Compound	Space group	Functional	(ρλ)_max (worst transport axis) [×10⁻¹⁶ Ω m²]
Ba2PdPaO6	P4/mmm, no. 123	r2SCAN meta-GGA	508